We ran PBEsol on a neutral Cr vacancy in K2Cr2O7 [C2/c] (44-atom cell, from the pure elements) (remark: doubtful: the cell isn't fully relaxed) and found that its defect formation energy is 14.4 eV.

We ran rMS-RPBEl on a v_K⁰ center (14-fold site) in K₃Au₃As₂ [R3̄m, #166] (relative to the pure elements, supercell of 32 atoms) (remark: doubtful: it includes the strain energy of another functional's geometry) and found that its defect formation energy is 1.6 eV.

When a neutral In vacancy (site 2 of 2) in YScInN3 [C2] (48-atom cell, from the pure elements) is calculated with PBEsol, the defect formation energy is 4.8 eV.

We ran PBEsol on a v_Fr⁰ center (next to 6 Br) in ordered FrCl₀.₂₅Br₀.₇₅ [Pm3̄m, #221] (relative to the pure elements, supercell of 32 atoms) and found that its defect formation energy is 4.6 eV.

We ran r2SCAN on a neutral Sn vacancy (site 1 of 2) in MgSn2HgSe4 [P2/m] (32-atom cell, from the pure elements) and found that its defect formation energy is 0.4 eV.

We ran WC on a v_Sc⁰ center (site 2 of 3) in ordered Sc₀.₆In₀.₂Ga₀.₂N [R3m, #160] (relative to the pure elements, supercell of 40 atoms) (remark: doubtful: it includes the strain energy of another functional's geometry) and found that its defect formation energy is 9.9 eV.

We ran r²SCAN+rVV10 on a Liᵢ⁰ center in CrPSe₄ [P1̄, #2] (relative to the pure elements, supercell of 36 atoms) and found that its defect formation energy is -1.3 eV.

When a v_La⁰ center (site 1 of 3) in La₅Pt₂Sn [Fmmm, #69] (relative to the pure elements, supercell of 32 atoms) is calculated with rev-vdW-DF2 (remark: doubtful: it includes the strain energy of another functional's geometry), the defect formation energy is 1.1 eV.

When a Cr_Pt⁰ center in CrPt [P4/mmm, #123] (32-atom supercell, Cr-rich conditions) is calculated with MACE-MPA-0 (machine-learned potential) (remark: not the ground state), the defect formation energy is 0.3 eV.

We ran PBEsol on a Cᵢ⁰ center in HfTa₄VC₄ [P2/m, #10] (relative to the pure elements, supercell of 30 atoms) (remark: doubtful: it relaxed to a cell whose proportions differ from the given one's by over 8%) and found that its defect formation energy is 0.1 eV.

We ran PBEsol on a v_Sn⁰ center in Ag₄SnBi [F4̄3m, #216] (relative to the pure elements, supercell of 24 atoms) and found that its defect formation energy is 0.8 eV.

When an Al_Ru⁰ center (8-fold site) in Ru₄FeAl₅ [P4/mmm, #123] (relative to the pure elements, supercell of 40 atoms) is calculated with r2SCAN (remark: doubtful), the defect formation energy is -0.3 eV.

When a neutral Ni vacancy (next to 3 Ge and 3 Ni) in Sr2Ni4GeSi [P-3m1] (32-atom cell, from the pure elements) is calculated with PBEsol, the defect formation energy is 0.6 eV.

When a Te_Y⁰ center in La₃Y₂ScTe₆ [C2/m, #12] (relative to the pure elements, supercell of 36 atoms) is calculated with PBEsol, the defect formation energy is 2.2 eV.

When a v_Sn⁰ center (8-fold site) in ordered Cs₀.₅Rb₁.₅CdSn [Pm, #6] (relative to the pure elements, supercell of 32 atoms) is calculated with vdW-DF-C09 (remark: doubtful: it includes the strain energy of another functional's geometry), the defect formation energy is 2.3 eV.

We ran HSE06 on a Pt_Hf⁰ center in ordered LaHf₀.₅Zr₀.₅Pt [C2/c, #15] (relative to the pure elements, supercell of 24 atoms) (remark: doubtful: it includes the strain energy of another functional's geometry) and found that its defect formation energy is 0.3 eV.

We ran HSE06 on a v_Sc⁰ center (site 1 of 4) in Sc₄InAlN₆ [Pm, #6] (relative to the pure elements, supercell of 24 atoms) (remark: doubtful: it includes the strain energy of another functional's geometry) and found that its defect formation energy is 11.0 eV.

When a v_Sr⁰ center in NaSrBO₃ [P2₁/c, #14] (relative to the pure elements, supercell of 48 atoms) is calculated with WC (remark: doubtful: it includes the strain energy of another functional's geometry), the defect formation energy is 8.6 eV.

We ran r²SCAN+D3(BJ)-ATM on a Cu_Sn⁰ center (next to 2 Au, 2 Cu and 8 Pd) in Pd₆AuCu₂Sn₃ [Pmmm, #47] (relative to the pure elements, supercell of 24 atoms) and found that its defect formation energy is 0.6 eV.

When a v_I⁰ center (site 1 of 2) in Sc₇NiI₁₂ [R3̄, #148] (relative to the pure elements, supercell of 40 atoms) is calculated with PBEsol (remark: doubtful), the defect formation energy is 3.1 eV.

When a neutral Li interstitial in TiPtS2Se2 [Pm] (24-atom cell, from the pure elements) is calculated with PET-OMat-S (machine-learned potential) (remark: doubtful: it includes the strain energy of another functional's geometry), the defect formation energy is -1.6 eV.

When a v_Mo⁰ center (next to 9 Mo and 5 Ta) in TaMo [P4mm, #99] (24-atom supercell, Ta-rich conditions) is calculated with r²SCAN+SOC (remark: doubtful: it includes the strain energy of another functional's geometry), the defect formation energy is 3.8 eV.

When a v_Sn⁰ center in ScZnSn [Pnma, #62] (relative to the pure elements, supercell of 24 atoms) is calculated with r²SCAN+SOC (remark: doubtful: it includes the strain energy of another functional's geometry), the defect formation energy is 1.3 eV.

We ran LDA on a Pb_S⁰ center (site 1 of 3) in Pb₄CdS₅ [Immm, #71] (relative to the pure elements, supercell of 30 atoms) (remark: doubtful: it includes the strain energy of another functional's geometry) and found that its defect formation energy is 3.1 eV.